Computed values

Task: estimate the LDA result for orthorhombic CrTiZr2Hf4N4 (#44) (remark: doubtful: it includes the strain energy of another functional's geometry).
Answer: energy of mixing from Hf2ZrTiN2 and Hf2ZrCrN2 in the Amm2 structure 13.33 meV/atom